Computed values

## GdOCl (P4/nmm)
PBE results
magnetic moment: 0.00 μ_B/atom

## W2N3 (I4/mmm)
PBE results
magnetic moment: 0.00 μ_B/atom